DFT results

Compound; Space group; Method; Lowest zone-centre optic mode frequency (negative when imaginary) [1/cm]
Ti3AlGe; Pm-3m; PBEsol; -123.6